Relaxed structures from a DFT study of these cases:
- an O vacancy with 2 N in place of 2 O beside it near the interface of SiO2 on the polar faces of GaN
- an O vacancy near the interface of SiO2 on the polar faces of GaN

They can include metastable forms and reference structures, such as a clean host or a free molecule. Learned potentials proposed many of the starting structures, and made any amorphous part.

A periodic cell (Ga79H6N77O70Si33, charge -1, net moment 1 μB), relaxed in HSE06:
265
Lattice="11.4786 0 0 -0.4415 11.4701 0 0.483 -0.349 25.1699" pbc="T T T"
N 2.299 8.862 0.442
N 8.452 7.22 0.51
N 4.585 11.127 0.615
N 9.373 4.198 0.701
N 6.239 4.892 0.747
N 3.216 5.744 0.72
N 0.112 6.494 0.72
N 5.403 8.023 0.697
N 1.883 0.472 0.85
N 10.703 9.577 0.828
N 10.304 1.202 0.909
N 7.187 1.937 0.903
N 1.002 3.48 0.852
N 7.71 10.366 0.852
N 4.101 2.731 0.968
Ga 4.065 9.36 1.23
Ga 8.005 5.447 1.268
Ga 1.874 7.075 1.272
Ga 10.248 7.749 1.26
Ga 7.19 8.559 1.333
Ga 1.022 10.101 1.322
Ga 6.749 0.126 1.398
Ga 3.709 0.895 1.366
Ga 8.967 2.446 1.441
Ga 2.756 4.006 1.442
Ga 11.115 4.752 1.366
Ga 4.989 6.213 1.379
Ga 0.555 1.714 1.502
Ga 5.868 3.197 1.53
Ga 9.447 10.901 1.497
N 1.888 7.055 3.249
N 10.24 7.783 3.241
N 4.08 9.327 3.223
N 6.739 0.129 3.349
N 3.668 0.898 3.337
N 11.136 4.732 3.316
N 8.046 5.505 3.251
N 4.974 6.264 3.314
N 7.177 8.544 3.279
N 1.012 10.078 3.279
N 0.573 1.684 3.416
N 8.939 2.447 3.386
N 5.854 3.199 3.438
N 2.756 3.985 3.369
N 9.406 10.853 3.414
Ga 0.109 6.53 3.907
Ga 8.495 7.269 3.937
Ga 5.401 8.057 3.93
Ga 2.337 8.824 3.938
Ga 10.731 9.548 3.949
Ga 1.901 0.384 3.974
Ga 10.278 1.178 4.025
Ga 7.178 1.909 4.014
Ga 4.071 2.687 4.014
Ga 0.989 3.481 4
Ga 9.364 4.249 3.964
Ga 6.303 5.004 3.983
Ga 3.203 5.777 3.955
Ga 7.624 10.323 3.976
Ga 4.532 11.087 3.971
N 1.885 0.383 5.918
N 7.16 1.917 5.941
N 0.986 3.463 5.921
N 9.36 4.25 5.905
N 6.289 5.003 5.922
N 3.213 5.762 5.895
N 0.115 6.523 5.87
N 8.492 7.28 5.891
N 5.409 8.053 5.896
N 2.338 8.831 5.893
N 10.736 9.557 5.892
N 7.62 10.326 5.922
N 4.533 11.092 5.928
N 10.275 1.165 5.96
N 4.063 2.693 5.957
Ga 8.928 2.454 6.534
Ga 11.139 4.73 6.534
Ga 1.892 7.04 6.51
Ga 10.258 7.791 6.537
Ga 9.403 10.821 6.545
Ga 6.743 0.132 6.578
Ga 3.639 0.891 6.575
Ga 0.582 1.674 6.573
Ga 5.846 3.217 6.564
Ga 2.733 3.992 6.569
Ga 8.039 5.511 6.588
Ga 4.969 6.271 6.574
Ga 7.175 8.549 6.57
Ga 4.098 9.316 6.585
Ga 1.001 10.084 6.582
N 8.909 2.456 8.445
N 1.913 7.044 8.431
N 6.754 0.139 8.527
N 3.636 0.891 8.522
N 0.595 1.662 8.512
N 5.833 3.223 8.504
N 2.7 4 8.504
N 11.136 4.704 8.466
N 8.013 5.507 8.538
N 4.97 6.265 8.528
N 10.249 7.787 8.479
N 7.18 8.552 8.524
N 0.999 10.091 8.542
N 9.421 10.805 8.478
N 4.111 9.319 8.556
Ga 10.253 1.173 9.023
Ga 0.143 6.508 9.003
Ga 7.169 1.951 9.146
Ga 4.038 2.723 9.072
Ga 9.361 4.218 9.118
Ga 2.307 8.797 9.148
Ga 0.954 3.436 9.22
Ga 6.25 4.98 9.239
Ga 3.195 5.765 9.18
Ga 8.496 7.277 9.189
Ga 5.443 8.019 9.199
Ga 10.729 9.539 9.211
Ga 7.669 10.338 9.165
Ga 4.547 11.133 9.155
Ga 1.883 0.396 9.252
N 10.199 1.188 10.873
N 0.211 6.503 10.864
N 3.977 2.752 10.953
N 9.342 4.236 11.032
N 7.124 1.964 11.085
N 3.207 5.761 11.098
N 2.339 8.807 11.089
N 7.725 10.353 11.093
N 0.876 3.4 11.226
N 6.199 4.952 11.245
N 8.485 7.267 11.161
N 5.454 8.039 11.202
N 10.765 9.458 11.209
N 4.554 11.139 11.168
N 1.921 0.404 11.265
Ga 4.095 9.324 11.464
Ga 11.09 4.822 11.608
Ga 10.331 7.584 11.643
Ga 6.832 0.167 11.714
Ga 3.72 1.038 11.727
Ga 5.71 3.11 11.72
Ga 9.521 10.921 11.724
Ga 0.364 1.519 11.843
Ga 8.947 2.436 11.754
Ga 2.684 3.987 11.787
Ga 8.008 5.445 11.758
Ga 1.872 7.001 11.776
Ga 7.242 8.618 11.841
Ga 4.896 6.258 11.948
Ga 1.034 10.06 11.93
N 11.015 0.252 13.147
O 10.606 6.025 13.052
O 4.865 2.051 13.218
H 2.737 3.96 13.317
H 1.671 6.936 13.293
O 7.056 0.121 13.488
O 8.154 5.337 13.552
O 7.251 8.976 13.628
O 1.506 9.753 13.654
O 4.797 6.391 13.776
Si 9.589 5.537 14.239
Si 7.157 10.388 14.406
Si 10.259 0.482 14.607
Si 4.913 2.451 14.813
O 6.026 3.649 14.899
O 10.069 4.171 14.913
O 3.192 8.096 14.925
Si 2.4 9.499 14.944
O 8.67 10.833 14.885
O 3.553 10.654 14.971
Si 3.951 6.685 15.117
O 3.462 2.941 15.324
O 2.834 5.518 15.332
O 9.629 6.77 15.299
N 10.586 1.584 15.69
O 0.929 3.644 15.691
O 6.11 10.31 15.653
O 5.377 1.231 15.755
Si 2.453 4.064 15.926
Si 10.861 3.174 15.952
Si 4.743 11.109 15.975
O 7.366 5.82 16.062
Si 6.754 4.302 16.194
O 1.539 9.57 16.301
O 4.806 6.799 16.534
Si 8.53 6.906 16.458
O 7.853 3.272 16.743
O 8.2 8.486 16.671
O 10.508 9.855 16.849
O 5.599 4.452 17.325
O 10.316 3.525 17.489
O 2.627 4.13 17.513
Si 0.5 9.58 17.506
Si 9.021 9.639 17.477
O 4.285 10.8 17.495
O 8.091 10.944 17.692
Si 5.265 5.95 17.857
O 9.105 6.45 17.897
Si 8.823 3.225 18.05
O 0.534 8.153 18.293
O 0.913 10.775 18.535
O 6.587 6.441 18.705
O 8.616 1.82 18.818
Si 2.75 4.872 18.915
O 4.049 5.848 18.913
Si 4.909 -0.18 19.025
Si 8.034 0.329 18.987
O 9.402 9.207 19.002
O 8.299 4.349 19.12
Si 8.112 5.957 19.078
O 6.443 0.288 19.172
O 1.461 5.797 19.235
O 4.008 1.147 19.276
Si 0.988 7.298 19.595
O 2.932 3.656 19.947
O 4.047 10.042 20.004
Si 1.209 -0.137 20.053
O 2.256 8.062 20.241
O 1.657 1.405 20.258
Si 3.139 2.097 20.268
O 8.178 11.095 20.334
Si 9.448 10.109 20.35
O 8.587 6.619 20.468
O 10.72 11.091 20.498
O 11.223 7.144 20.646
Si 2.881 9.381 20.934
O 1.713 10.489 21.049
Si 9.759 7.369 21.29
O 9.471 8.954 21.466
O 3.96 2.184 21.656
O 5.347 0.043 22.354
O 3.247 8.929 22.46
Si 4.824 1.482 22.804
O 9.651 6.771 22.821
O 5.723 8.967 23.427
O 4.927 4.5 23.501
O 11.053 4.611 23.546
O 1.138 7.65 23.517
O 9.791 2.245 23.616
O 6.029 2.254 23.57
O 8.36 4.418 23.638
O 2.332 5.049 23.566
O 1.115 1.181 23.741
O 6.971 6.576 23.662
O 7.781 -0.24 23.821
O 4.271 6.924 23.815
O 8.31 8.648 23.834
Si 2.304 8.703 23.781
Ga 5.596 10.706 23.798
O 9.9 10.66 23.841
O 3.689 1.05 23.947
Ga 0.768 5.904 23.932
Si 8.524 7.064 23.942
O 1.662 10.204 23.874
Si 9.79 3.78 24.049
Ga 6.6 4.012 23.967
Ga 10.849 0.899 24.107
Si 3.778 5.394 24.096
Si 5.733 7.566 24.1
Si 2.313 0.282 24.263
Si 8.437 10.176 24.257
H 7.639 1.551 25.049
H 1.497 3.076 25.001
H 11.131 9.349 24.983
H 4.661 2.395 25.124

A periodic cell (Ga79H6N77O70Si33, charge -2), relaxed in HSE06:
265
Lattice="11.4786 0 0 -0.4415 11.4701 0 0.483 -0.349 25.1699" pbc="T T T"
N 2.299 8.858 0.439
N 8.452 7.214 0.51
N 4.585 11.121 0.613
N 9.373 4.192 0.697
N 6.241 4.886 0.745
N 3.218 5.739 0.717
N 0.112 6.488 0.716
N 5.405 8.017 0.695
N 1.882 0.467 0.849
N 1.003 3.475 0.848
N 10.702 9.57 0.825
N 10.304 1.198 0.905
N 7.187 1.932 0.9
N 7.71 10.361 0.85
N 4.102 2.726 0.967
Ga 4.066 9.354 1.233
Ga 8.006 5.441 1.273
Ga 1.874 7.068 1.274
Ga 10.248 7.741 1.265
Ga 7.191 8.553 1.336
Ga 1.021 10.094 1.323
Ga 6.749 0.121 1.401
Ga 3.709 0.889 1.368
Ga 8.967 2.441 1.443
Ga 2.756 4 1.443
Ga 11.115 4.746 1.367
Ga 4.991 6.207 1.382
Ga 0.554 1.71 1.504
Ga 5.869 3.192 1.532
Ga 9.446 10.896 1.497
N 1.888 7.045 3.246
N 10.239 7.772 3.241
N 4.081 9.317 3.22
N 6.74 0.12 3.345
N 3.669 0.89 3.333
N 11.135 4.723 3.312
N 8.046 5.495 3.251
N 4.976 6.254 3.314
N 7.178 8.534 3.278
N 1.012 10.068 3.274
N 0.572 1.678 3.413
N 8.939 2.439 3.382
N 5.856 3.192 3.435
N 2.756 3.978 3.366
N 9.406 10.844 3.409
Ga 0.108 6.519 3.916
Ga 8.494 7.258 3.948
Ga 5.402 8.047 3.936
Ga 2.336 8.813 3.939
Ga 1.9 0.375 3.972
Ga 10.276 1.169 4.029
Ga 7.178 1.9 4.018
Ga 4.073 2.681 4.016
Ga 0.988 3.474 4.004
Ga 9.364 4.24 3.971
Ga 6.306 4.995 3.995
Ga 3.205 5.769 3.961
Ga 10.73 9.538 3.951
Ga 7.624 10.314 3.98
Ga 4.533 11.078 3.975
N 1.884 0.371 5.907
N 7.16 1.906 5.937
N 0.985 3.456 5.92
N 9.36 4.237 5.903
N 6.294 4.991 5.929
N 3.216 5.753 5.895
N 0.114 6.507 5.872
N 8.49 7.263 5.896
N 5.411 8.039 5.893
N 2.337 8.816 5.884
N 10.734 9.542 5.886
N 7.619 10.312 5.918
N 4.535 11.08 5.923
N 10.272 1.154 5.955
N 4.067 2.687 5.952
Ga 8.925 2.444 6.545
Ga 1.891 7.028 6.518
Ga 10.258 7.776 6.545
Ga 9.402 10.807 6.549
Ga 6.748 0.123 6.589
Ga 3.638 0.884 6.566
Ga 0.581 1.663 6.573
Ga 5.851 3.203 6.581
Ga 2.734 3.982 6.576
Ga 11.132 4.713 6.554
Ga 8.046 5.492 6.615
Ga 4.972 6.259 6.587
Ga 7.175 8.537 6.582
Ga 4.096 9.3 6.584
Ga 1 10.071 6.579
N 8.904 2.441 8.443
N 1.91 7.029 8.432
N 6.761 0.127 8.528
N 3.633 0.886 8.497
N 0.598 1.652 8.496
N 5.841 3.206 8.513
N 2.703 3.991 8.502
N 11.123 4.681 8.48
N 4.975 6.254 8.535
N 10.248 7.767 8.478
N 7.18 8.536 8.529
N 4.106 9.299 8.54
N 0.997 10.075 8.526
N 9.419 10.784 8.47
N 8.023 5.478 8.561
Ga 10.25 1.159 9.025
Ga 0.14 6.486 9.012
Ga 4.042 2.711 9.074
Ga 4.538 11.119 9.126
Ga 1.883 0.38 9.236
Ga 7.186 1.937 9.194
Ga 0.955 3.421 9.228
Ga 9.358 4.17 9.194
Ga 3.196 5.755 9.189
Ga 8.496 7.257 9.205
Ga 5.441 8.012 9.215
Ga 2.302 8.787 9.159
Ga 10.73 9.521 9.213
Ga 7.673 10.324 9.183
Ga 6.253 4.964 9.259
N 10.209 1.168 10.848
N 0.212 6.476 10.868
N 3.98 2.747 10.952
N 7.132 1.942 11.12
N 9.341 4.162 11.109
N 3.211 5.755 11.103
N 2.321 8.804 11.091
N 7.73 10.338 11.11
N 4.524 11.128 11.092
N 1.935 0.391 11.223
N 0.888 3.393 11.222
N 8.481 7.244 11.162
N 5.448 8.041 11.214
N 10.765 9.426 11.194
N 6.199 4.939 11.257
Ga 4.077 9.329 11.471
Ga 11.079 4.8 11.622
Ga 10.329 7.565 11.649
Ga 6.8 0.143 11.682
Ga 3.717 1.019 11.679
Ga 5.72 3.089 11.735
Ga 9.553 10.914 11.71
Ga 0.374 1.496 11.806
Ga 2.687 3.977 11.792
Ga 8.018 5.406 11.773
Ga 1.87 7.002 11.777
Ga 7.249 8.602 11.871
Ga 8.983 2.299 12.044
Ga 4.9 6.254 11.955
Ga 0.992 10.091 11.968
N 11.137 0.198 13.105
O 10.6 6.082 13.051
O 4.874 2.098 13.231
H 2.735 3.961 13.322
H 1.691 6.919 13.297
O 6.569 -0.17 13.419
O 8.15 5.38 13.572
O 1.591 9.725 13.636
O 7.29 8.916 13.668
O 4.8 6.394 13.786
Si 10.026 0.831 14.239
Si 9.579 5.637 14.25
Si 7.051 10.371 14.347
O 8.488 11.1 14.575
Si 4.936 2.467 14.826
O 6.045 3.67 14.926
O 10.101 4.348 15.01
O 3.218 8.103 14.976
Si 2.422 9.503 14.965
O 3.553 10.67 15.029
Si 3.966 6.686 15.132
O 9.58 6.91 15.266
O 3.488 2.949 15.356
O 2.848 5.523 15.352
N 10.504 1.685 15.511
O 0.946 3.648 15.7
O 6.137 10.299 15.707
O 5.414 1.244 15.763
Si 10.854 3.212 15.92
Si 2.463 4.065 15.937
Si 4.773 11.121 15.989
O 7.374 5.847 16.084
Si 6.78 4.32 16.213
O 1.522 9.563 16.299
Si 8.511 6.969 16.455
O 4.827 6.792 16.552
O 8.157 8.538 16.713
O 7.886 3.299 16.759
O 10.487 9.855 16.868
O 5.634 4.455 17.359
O 10.362 3.491 17.503
O 2.641 4.139 17.529
Si 0.485 9.594 17.499
Si 9.011 9.669 17.507
O 4.316 10.829 17.519
O 8.108 10.992 17.716
Si 5.287 5.954 17.875
O 9.12 6.499 17.882
Si 8.864 3.241 18.055
O 0.531 8.174 18.309
O 0.906 10.789 18.533
O 6.607 6.455 18.724
O 8.625 1.856 18.858
Si 2.765 4.887 18.923
O 4.07 5.854 18.933
Si 4.93 -0.155 19.042
Si 8.048 0.366 19.015
O 9.389 9.229 19.032
O 8.357 4.385 19.12
Si 8.144 5.986 19.069
O 6.459 0.321 19.214
O 1.478 5.817 19.244
O 4.02 1.167 19.294
Si 1.001 7.318 19.599
Si 1.216 -0.123 20.049
O 2.937 3.676 19.967
O 4.066 10.064 20.021
O 2.273 8.081 20.242
O 1.662 1.42 20.258
Si 3.142 2.114 20.277
Si 9.455 10.132 20.373
O 8.191 11.125 20.364
O 8.611 6.649 20.464
O 10.732 11.109 20.515
O 11.245 7.163 20.665
Si 2.894 9.4 20.937
O 1.724 10.507 21.047
Si 9.778 7.39 21.297
O 9.494 8.974 21.489
O 3.955 2.191 21.672
O 5.349 0.044 22.359
O 3.249 8.941 22.466
Si 4.823 1.481 22.809
O 9.659 6.776 22.824
O 5.726 8.962 23.425
O 4.93 4.5 23.498
O 11.054 4.608 23.543
O 1.143 7.645 23.512
O 9.794 2.242 23.61
O 6.028 2.252 23.576
O 8.361 4.413 23.632
O 2.334 5.046 23.564
O 1.116 1.178 23.739
O 6.974 6.572 23.66
O 7.781 -0.244 23.819
O 4.273 6.921 23.811
O 8.308 8.644 23.835
Si 2.304 8.702 23.782
Ga 5.595 10.701 23.801
O 9.898 10.657 23.841
Ga 0.769 5.901 23.932
Si 8.527 7.061 23.942
O 1.652 10.199 23.875
O 3.689 1.041 23.951
Si 9.791 3.777 24.047
Ga 6.602 4.011 23.97
Ga 10.85 0.896 24.108
Si 3.78 5.391 24.095
Si 5.736 7.562 24.1
Si 2.31 0.276 24.265
Si 8.436 10.173 24.258
H 7.639 1.545 25.047
H 1.497 3.07 24.998
H 11.13 9.34 24.981
H 4.664 2.391 25.124

A periodic cell (Ga79H6N77O70Si33, charge +3, net moment 1 μB), relaxed in HSE06:
265
Lattice="11.4786 0 0 -0.4415 11.4701 0 0.483 -0.349 25.1699" pbc="T T T"
N 2.313 8.879 0.446
N 8.47 7.241 0.518
N 4.605 11.154 0.619
N 9.395 4.218 0.721
N 3.233 5.766 0.728
N 0.13 6.513 0.74
N 5.422 8.048 0.698
N 6.26 4.915 0.758
N 10.724 9.604 0.839
N 1.905 0.496 0.855
N 10.323 1.221 0.926
N 7.211 1.959 0.915
N 1.02 3.502 0.869
N 7.732 10.384 0.86
N 4.124 2.756 0.979
Ga 4.083 9.385 1.211
Ga 8.025 5.467 1.263
Ga 1.894 7.097 1.266
Ga 10.268 7.774 1.252
Ga 7.207 8.58 1.326
Ga 1.044 10.125 1.317
Ga 6.77 0.149 1.388
Ga 3.732 0.92 1.356
Ga 8.989 2.468 1.444
Ga 2.776 4.029 1.44
Ga 11.134 4.772 1.375
Ga 5.008 6.236 1.367
Ga 0.576 1.735 1.503
Ga 5.892 3.22 1.528
Ga 9.465 10.923 1.502
N 4.1 9.356 3.224
N 3.688 0.928 3.344
N 11.158 4.76 3.344
N 8.074 5.53 3.269
N 4.996 6.292 3.317
N 1.91 7.085 3.257
N 10.264 7.818 3.255
N 7.2 8.573 3.29
N 1.032 10.11 3.296
N 6.765 0.16 3.363
N 0.594 1.714 3.436
N 8.966 2.475 3.409
N 2.779 4.013 3.384
N 9.429 10.884 3.438
N 5.883 3.225 3.451
Ga 3.226 5.81 3.936
Ga 0.134 6.564 3.89
Ga 8.521 7.297 3.922
Ga 5.419 8.086 3.904
Ga 2.361 8.851 3.92
Ga 10.753 9.579 3.944
Ga 4.553 11.115 3.946
Ga 1.925 0.417 3.96
Ga 10.301 1.21 4.022
Ga 7.207 1.94 4.011
Ga 4.098 2.716 3.994
Ga 1.014 3.509 3.997
Ga 9.386 4.275 3.966
Ga 6.326 5.035 3.964
Ga 7.646 10.352 3.963
N 1.911 0.426 5.936
N 1.013 3.495 5.948
N 9.387 4.273 5.944
N 6.315 5.04 5.924
N 3.235 5.804 5.894
N 0.14 6.567 5.881
N 8.523 7.311 5.903
N 5.428 8.086 5.893
N 2.364 8.862 5.901
N 10.755 9.601 5.929
N 7.648 10.363 5.945
N 4.553 11.126 5.926
N 10.302 1.203 6
N 7.201 1.959 5.972
N 4.1 2.727 5.961
Ga 6.755 0.17 6.536
Ga 3.673 0.932 6.545
Ga 5.875 3.26 6.538
Ga 2.777 4.034 6.529
Ga 11.17 4.782 6.506
Ga 4.991 6.304 6.543
Ga 1.916 7.074 6.497
Ga 10.285 7.822 6.518
Ga 7.191 8.573 6.523
Ga 1.04 10.12 6.542
Ga 9.422 10.868 6.531
Ga 0.609 1.708 6.559
Ga 8.962 2.484 6.552
Ga 8.059 5.545 6.56
Ga 4.123 9.35 6.556
N 1.931 7.08 8.447
N 6.758 0.186 8.514
N 3.672 0.937 8.525
N 5.872 3.268 8.511
N 2.757 4.048 8.479
N 11.172 4.774 8.467
N 8.042 5.544 8.545
N 4.999 6.293 8.52
N 10.276 7.84 8.515
N 7.192 8.575 8.5
N 1.044 10.138 8.543
N 0.618 1.699 8.572
N 8.962 2.476 8.552
N 4.135 9.358 8.561
N 9.43 10.875 8.551
Ga 10.313 1.209 9.05
Ga 4.076 2.769 9.049
Ga 0.178 6.56 9.022
Ga 7.158 1.977 9.098
Ga 1.021 3.525 9.122
Ga 9.409 4.301 9.073
Ga 8.501 7.316 9.14
Ga 2.345 8.827 9.124
Ga 10.78 9.605 9.105
Ga 7.623 10.357 9.075
Ga 4.564 11.165 9.135
Ga 1.949 0.427 9.201
Ga 6.277 5.027 9.229
Ga 3.231 5.81 9.161
Ga 5.454 8.043 9.158
N 4.033 2.797 10.94
N 0.188 6.588 10.934
N 9.406 4.276 11.029
N 7.652 10.365 11.024
N 7.164 1.989 11.113
N 0.966 3.507 11.115
N 3.225 5.82 11.091
N 2.366 8.848 11.085
N 10.297 1.204 11.172
N 8.513 7.316 11.16
N 5.463 8.057 11.171
N 10.796 9.614 11.224
N 4.582 11.177 11.183
N 1.975 0.45 11.313
N 6.246 5.007 11.272
Ga 8.937 2.517 11.393
Ga 10.325 7.769 11.445
Ga 4.132 9.355 11.43
Ga 9.402 10.86 11.427
Ga 0.606 1.725 11.614
Ga 11.168 4.853 11.634
Ga 5.742 3.18 11.722
Ga 6.821 0.193 11.752
Ga 3.795 1.099 11.758
Ga 2.764 4.056 11.762
Ga 8.054 5.496 11.773
Ga 1.901 7.046 11.815
Ga 7.21 8.617 11.801
Ga 1.131 10.084 11.908
Ga 4.903 6.309 11.96
O 4.91 2.015 13.187
H 2.742 3.933 13.286
O 10.993 5.506 13.306
H 1.725 7.013 13.327
O 7.313 0.164 13.483
O 8.345 5.238 13.52
O 7.223 8.967 13.578
O 1.359 9.731 13.671
O 4.731 6.507 13.775
Si 9.757 5.256 14.281
N 11.433 0.675 14.421
Si 7.124 10.339 14.401
Si 4.918 2.42 14.79
O 6.059 3.588 14.861
Si 2.314 9.504 14.938
O 3.486 10.637 14.903
O 9.925 3.789 14.972
O 8.639 10.586 15.04
Si 3.899 6.697 15.148
O 3.05 8.084 15.071
O 3.458 2.913 15.26
O 2.817 5.483 15.312
O 9.795 6.472 15.375
Si 10.029 11.183 15.475
N 10.897 1.327 15.583
O 6.017 10.27 15.574
O 5.357 1.185 15.714
O 0.926 3.561 15.671
Si 2.468 4.027 15.908
Si 4.659 11.079 15.947
Si 10.921 3.042 15.99
O 7.426 5.693 16.032
Si 6.758 4.207 16.194
O 1.395 9.75 16.256
Si 8.638 6.69 16.468
O 4.809 6.758 16.528
O 8.334 8.302 16.631
O 10.392 10.1 16.743
O 7.823 3.144 16.768
O 5.572 4.386 17.275
O 10.309 3.133 17.493
O 2.619 4.057 17.488
Si 8.876 9.526 17.507
O 4.181 10.786 17.454
Si 0.507 9.664 17.556
O 7.892 10.773 17.681
Si 5.253 5.879 17.844
O 9.145 6.283 17.936
Si 8.771 3.049 18.083
O 0.463 8.206 18.214
O 0.762 10.875 18.56
O 6.609 6.313 18.673
O 8.568 1.63 18.807
Si 2.708 4.843 18.881
O 4.032 5.784 18.887
O 9.538 9.242 18.929
Si 4.768 -0.185 19.002
Si 7.886 0.193 19.014
O 8.326 4.201 19.135
O 1.415 5.808 19.061
Si 8.112 5.814 19.105
O 6.312 0.254 19.159
O 3.877 1.147 19.232
Si 0.934 7.277 19.518
O 2.815 3.653 19.944
O 3.916 10.041 19.965
Si 1.112 -0.111 20.143
O 2.197 8.036 20.151
Si 3.085 2.107 20.296
O 8.048 10.902 20.302
O 1.606 1.4 20.369
Si 9.418 10.069 20.362
O 8.567 6.511 20.474
O 10.604 11.139 20.538
O 11.176 7.091 20.553
Si 2.795 9.335 20.916
O 1.577 10.395 21.037
Si 9.742 7.283 21.282
O 9.443 8.871 21.403
O 3.991 2.205 21.618
O 5.34 0.063 22.348
O 3.207 8.874 22.409
Si 4.84 1.514 22.797
O 9.658 6.75 22.819
O 5.713 8.991 23.424
O 4.942 4.517 23.51
O 1.118 7.674 23.541
O 6.055 2.276 23.553
O 9.792 2.259 23.641
O 11.075 4.62 23.56
O 2.346 5.07 23.572
O 1.125 1.189 23.744
O 8.382 4.453 23.664
O 6.979 6.596 23.661
O 7.801 -0.229 23.823
O 4.277 6.947 23.823
Si 2.31 8.706 23.779
O 8.338 8.657 23.827
Ga 5.614 10.734 23.785
O 9.919 10.672 23.837
O 3.697 1.11 23.942
Ga 0.784 5.916 23.947
Si 8.534 7.069 23.946
O 1.733 10.231 23.864
Ga 6.619 4.032 23.964
Ga 10.861 0.915 24.116
Si 9.808 3.797 24.063
Si 3.793 5.413 24.098
Si 5.742 7.589 24.095
Si 2.339 0.311 24.264
Si 8.457 10.187 24.258
H 1.511 3.102 25.017
H 11.145 9.377 24.994
H 7.671 1.579 25.06
H 4.679 2.424 25.133
